Computed values

At the ωB97M-V//ωB97X-D3(BJ) level, the gas-phase dissociation RuBr(CO)2⁺ → Ru(CO)2⁺ + Br (remark: not checked against measurements) shows a fragmentation energy at 0 K of 2.06 eV.
At the ωB97M-V//ωB97X-D3(BJ) level, removal of one neutral fluorine atom from gaseous YF3⁻ to leave YF2⁻ (remark: not checked against measurements) shows a fragmentation energy at 0 K of 6.43 eV.
At the ωB97M-V//ωB97X-D3(BJ) level, removal of one neutral bromine atom from gaseous SnClBr3⁻ to leave SnClBr2⁻ (remark: not checked against measurements) shows a fragmentation energy at 0 K of 1.43 eV.
At the ωB97M-V//ωB97X-D3(BJ) level, the gas-phase dissociation SH(NMe2)⁺ → SH⁺ + NMe2 (remark: not checked against measurements) shows a fragmentation energy at 0 K of 5.15 eV.
At the ωB97M-V//ωB97X-D3(BJ) level, loss of SiH3O from gas-phase SnCl3(OSiH3)⁺ to form SnCl3⁺ (remark: not checked against measurements; the ion is at best metastable) shows a fragmentation energy at 0 K of 1.92 eV.
At the ωB97M-V//ωB97X-D3(BJ) level, the gas-phase dissociation SnH2(OMe)2⁻ → SnH(OMe)2 + H⁻ (remark: not checked against measurements) shows a fragmentation energy at 0 K of 2.71 eV.
According to ωB97M-V//ωB97X-D3(BJ), the dissociation of SiHF2I⁻ into SiHF2 and I⁻ in the gas phase (remark: not checked against measurements) has a fragmentation energy at 0 K of 0.87 eV.
At the ωB97M-V//ωB97X-D3(BJ) level, the dissociation of WF3Cl3⁻ into WF2Cl3 and F⁻ in the gas phase (remark: not checked against measurements) shows a fragmentation energy at 0 K of 4.76 eV.